Simulation summary

r2SCAN+rVV10//rev-vdW-DF2 run on N2H4 adsorbed on Rh(111) precovered with 1.9 (MeCp) per nm², 1.57 nm² cell (remark: the same calculation in rev-vdW-DF2 missed its lab check on clean surfaces; the slab's lower magnetic state isn't used; the clean surface's cell may differ in width) finished: change in adsorption energy from the clean surface (positive if weaker) = 0.46 eV